First-principles data

Ti$_2$AlN (space group P6$_3$/mmc, #194)
functional: r2SCAN
shear modulus: 130 GPa
Young's modulus: 310 GPa
expt.: shear modulus = 124 GPa (MAX phase, hexagonal), Young's modulus = 277 GPa (211 MAX phase)

cubic Mg$_2$Ge(110) deposited on tetragonal SnO$_2$(110)
functional: r2SCAN+rVV10
work of separation: 1.59 J/m²
shortest distance across: 1.99 Å
interface dipole: -1.50 eV

YCoSi2 (space group Cmcm), (110) surface, no spin
functional: r2SCAN
work function: 3.26 eV

rhombohedral LaCuO$_2$(11$\bar{2}$0) contacted by orthorhombic TiSi(001), lattice match 3
functional: r2SCAN+rVV10 with HSE06 band edges
remark: this method failed a lab check: a barrier's change between two metals on one substrate
electron barrier: 1.24 eV
hole barrier: 2.58 eV

I4/mmm Mn3Ga(001) on Pm-3m LaMg(100)
functional: r2SCAN+rVV10
work of separation: 2.03 J/m²
shortest distance across: 2.84 Å
contact potential: 1.64 eV

hexagonal BN(0001) deposited on orthorhombic Gd$_3$NbO$_7$(111)
functional: r2SCAN+rVV10
work of separation: 0.670 J/m²
shortest distance across: 1.49 Å
interface dipole: 1.03 eV

monoclinic CuAl(001) deposited on SnSe(010) (Cmcm)
functional: r2SCAN+rVV10
shortest distance across: 2.46 Å
interface dipole: 0.441 eV

monoclinic Cu$_2$SiSe$_3$(010)/cubic AlP(110) junction
functional: r2SCAN+rVV10 with HSE06 band edges
valence offset (film less substrate): 1.09 eV
conduction offset (film less substrate): 0.236 eV

hexagonal BeO(10$\bar{1}$0)/tetragonal BAsO$_4$(100) junction
functional: r2SCAN+rVV10 with HSE06 band edges
valence offset (film less substrate): 3.81 eV
conduction offset (film less substrate): 6.66 eV

P21 HfZrO4(001) [ferroelectric hafnia (100)] on P21/c TaON(100), fit 2
functional: r2SCAN+rVV10
work of separation: 2.95 J/m²
shortest distance across: 1.97 Å
interface dipole: -0.141 eV

γ-Li$_3$PO$_4$(100) contacted by hexagonal Tc(0001)
functional: r2SCAN+rVV10 with HSE06 band edges
remark: this method failed a lab check: a barrier's change between two metals on one substrate
electron barrier: 3.58 eV
hole barrier: 4.38 eV

Cr$_3$Ta deposited on a-ZrO$_2$
functional: r2SCAN
remark: a learned potential made the glass; this method failed a lab check: effective work function on HfO₂
effective work function: 4.04 eV